Simulation summary

According to PBEsol+DMFT, VS2 (R3m, No. 160) (-2.4% uniaxial strain along [1-100]) has a largest lasting magnetic moment of any d shell in the paramagnetic regime of 0.447 μ_B, a largest unscreened (instantaneous) d-shell local moment of 1.801 μ_B and a ratio of the quasiparticle effective mass to the band mass of 1.453. At the PBEsol0 level, AlB2N3 (Cm) shows a computed minimum direct band gap of 5.269 eV. According to revTPSS, Mo2W2Se5Te3 (P3m1, No. 156) has a hole effective mass (harmonic mean over directions) of 1.183 m0. At the OFR2 level, AlGa4ScSb6 (P3m1, No. 156) shows an average electron effective mass of 0.44 m0. According to SevenNet-l3i5 (machine-learned potential), TiTaNb2 (Pmmm) has a lowest optical phonon frequency at Γ (imaginary shown as negative) of 88.91 cm⁻¹. At the PBEsol level, Co2InGe2 (C2/m) shows a volume of 14.9 Å^3/atom. At the WC level, rock salt CaO (Fm-3m, No. 225) (+1.8% shear strain between [110] and [001]) shows a computed energy band gap of 3.52 eV. Experiment gives unstrained CaO (NaCl type, Fm-3m) a band gap of 7.0 eV (approximate value). At the r2SCAN level, ordered Mg0.5Hg0.5S (R-3m, No. 166) shows an ε(0) of 8.1. According to PET-MAD-S 1.6 (machine-learned potential), GaCu2BTeSe3 (P1, No. 1) has a formation enthalpy of -0.30 eV/atom. At the rev-vdW-DF2 level, Rb6Cl2I3Br (C2) (remark: doubtful: it includes the strain energy of another functional's geometry) shows a formation enthalpy of -1.90 eV/atom. According to PBEsol+DMFT, AlCuNi2 (P4/mmm, No. 123) has a largest lasting magnetic moment of any d shell in the paramagnetic regime of 0.028 μ_B, a largest unscreened (instantaneous) d-shell local moment of 0.961 μ_B and a ratio of the quasiparticle effective mass to the band mass of 1.226. According to r2SCAN, TaTiGe (P4/nmm, No. 129) has an a-axis lattice constant of 3.770 Å, a cell length c of 7.187 Å, a mass density of 9.799 g/cm^3, a mean nearest-neighbor separation of 2.625 Å and an average distance d_avg from Ti to the 5 nearest atoms of 2.701 Å.